Hf2VC3(110) in I4/mmm, 4.5 Å film by HSE12s+SOC -> calculated band gap 0.00 eV